First-principles data

* Pb₄SnS₂Te₃ (C2/m, no. 12), neutral S-on-Te antisite defect (site 1 of 2), 30-atom simulation cell, with respect to the elemental phases: DFT-PBEsol defect formation energy -0.24 eV
* ordered Mg₀.₅Zn₀.₅O (R-3m, no. 166), neutral O vacancy, 28-atom simulation cell, with respect to the elemental phases: DFT-PBEsol defect formation energy 5.18 eV
* 2H-AlN, neutral O interstitial, 36-atom cell, N-rich growth conditions: SevenNet-0+D3(BJ) (machine-learned potential) defect formation energy 1.42 eV
* ordered Zr₀.₂₅Ti₀.₇₅Si (Pm, no. 6), neutral Zr-on-Ti antisite defect (site 2 of 3), 32-atom simulation cell, with respect to the elemental phases: SevenNet-0 (machine-learned potential) defect formation energy -0.02 eV
* NbW₃SSe₇ (P3m1, no. 156), neutral Se vacancy (site 6 of 7), 36-atom simulation cell, with respect to the elemental phases: rev-vdW-DF2 defect formation energy 3.14 eV
* MgInAlO₄ (R3m, no. 160), neutral native Al interstitial, 28-atom simulation cell, with respect to the elemental phases: DFT (r2SCAN) defect formation energy 4.32 eV
* L12 NbZn₃, neutral Zn vacancy, 32-atom cell, Zn-rich growth conditions: optB88-vdW (remark: doubtful: it includes the strain energy of another functional's geometry) defect formation energy 2.41 eV
* TiVSi₄ (P2/c, no. 13), neutral Si vacancy (next to 5 Si, 2 Ti and 3 V), 24-atom simulation cell, with respect to the elemental phases: DFT-PBEsol (remark: doubtful: it includes the strain energy of another functional's geometry) defect formation energy 2.28 eV
* In₂AlGaS₆ (R3, no. 146), neutral Ga-on-In antisite defect (site 1 of 2), 30-atom simulation cell, with respect to the elemental phases: DFT-PBEsol (remark: doubtful: it includes the strain energy of another functional's geometry) defect formation energy 0.21 eV
* LiO (P-62m, no. 189), neutral Li vacancy (site 1 of 2), 36-atom cell, Li-rich growth conditions: MACE-MPA-0 (machine-learned potential) defect formation energy 3.12 eV
* RuRhAl (I4mm), neutral Ru vacancy, 27-atom cell, from the pure elements: SCAN (remark: doubtful: it includes the strain energy of another functional's geometry) defect formation energy 0.90 eV
* Na2Li4InSb (R-3m), neutral Na vacancy, 32-atom cell, from the pure elements: DFT-PBEsol (remark: doubtful) defect formation energy 0.48 eV
* BeCo₂Si (Fm-3m, no. 225), neutral Co-on-Be antisite defect, 32-atom simulation cell, with respect to the elemental phases: DFT-PBEsol defect formation energy 1.94 eV
* SnSi₂O₆ (C2/c, no. 15), neutral Si vacancy, 36-atom simulation cell, with respect to the elemental phases: SevenNet-l3i5+D3(BJ) (machine-learned potential) defect formation energy 14.97 eV
* K2NiF4-type Ba₂ZrO₄, neutral Ba vacancy, 35-atom simulation cell, with respect to the elemental phases: DFT-PBE defect formation energy 7.43 eV
* Hf₃ZrS₅Se₃ (Cm, no. 8), neutral Se-on-S antisite defect (site 2 of 5), 24-atom simulation cell, with respect to the elemental phases: r2SCAN+D3(BJ)-ATM (remark: doubtful: it includes the strain energy of another functional's geometry) defect formation energy 0.55 eV
* ordered GaTe₀.₁₂₅Se₀.₈₇₅ (P3m1, no. 156), neutral Ga vacancy (site 1 of 8), 48-atom simulation cell, with respect to the elemental phases: MACE-MPA-0 (machine-learned potential) (remark: doubtful: it includes the strain energy of another functional's geometry) defect formation energy 2.13 eV
* MgHgZnTe₃ (P3m1, no. 156), neutral Hg-on-Zn antisite defect, 24-atom simulation cell, with respect to the elemental phases: r2SCAN+rVV10+SOC (remark: doubtful: it includes the strain energy of another functional's geometry) defect formation energy 0.58 eV
* CoNi₃Al₄ (Im-3m, no. 229), neutral B interstitial, 32-atom simulation cell, with respect to the elemental phases: DFT (r2SCAN) (remark: doubtful: it includes the strain energy of another functional's geometry) defect formation energy 3.58 eV
* TiO₂-II (Pbcn, no. 60), neutral He interstitial, 24-atom cell, O-rich growth conditions: DFT-PBEsol defect formation energy 1.74 eV
* MnNiP (P-62m), neutral P vacancy (next to 3 Mn and 6 Ni), 27-atom cell, from the pure elements: DFT-PBEsol defect formation energy 2.69 eV
* Fe₂CoNi (P4/mmm, no. 123), neutral Ni-on-Co antisite defect, 32-atom simulation cell, with respect to the elemental phases: PET-OMat-S (machine-learned potential) defect formation energy 0.21 eV
* MoSeTe, neutral Te vacancy in a sheet, 36-atom cell, from the pure elements: DFT-PBE (remark: doubtful: it includes the strain energy of another functional's geometry) defect formation energy 1.62 eV
* α-Si₃N₄ (P31c, no. 159), neutral N vacancy (site 2 of 4), 28-atom cell, Si-rich growth conditions: DFT-PBE (remark: doubtful: it includes the strain energy of another functional's geometry) defect formation energy 3.54 eV
* Ge₂SiN₄ (I-42d, no. 122), neutral Si vacancy, 28-atom simulation cell, with respect to the elemental phases: DFT-PBE defect formation energy 10.06 eV
* CsLuS2 (P63/mmc), neutral Cs vacancy, 32-atom cell, from the pure elements: MACE-MPA-0 (machine-learned potential) defect formation energy 1.87 eV
* In₂AlGaN₄ (Pm, no. 6), neutral native N interstitial, 32-atom simulation cell, with respect to the elemental phases: DFT-PBE defect formation energy 3.18 eV
* ZrN (P6₃/mmc, no. 194), neutral N vacancy, 36-atom cell, N-rich growth conditions: DFT (LDA) (remark: doubtful: it includes the strain energy of another functional's geometry) defect formation energy 4.19 eV
* W₂MoGe₂Si₄ (Cm, no. 8), neutral Mo-on-Ge antisite defect (next to 3 Ge, 3 Mo, 2 Si and 2 W), 27-atom simulation cell, with respect to the elemental phases: PET-OMAD-S (machine-learned potential) defect formation energy 2.04 eV
* Ge₃SSeTe (Cm, no. 8), neutral O interstitial, 24-atom simulation cell, with respect to the elemental phases: MACE-MPA-0 (machine-learned potential) defect formation energy -1.23 eV
* TaMo₃S₈ (P-6m2, no. 187), neutral Mo vacancy (site 1 of 2), 36-atom simulation cell, with respect to the elemental phases: PBE+D3(BJ) defect formation energy 6.93 eV
* Sc₂In₂AlN₅ (R3m, no. 160), neutral Al vacancy, 40-atom simulation cell, with respect to the elemental phases: DFT-PBEsol defect formation energy 7.36 eV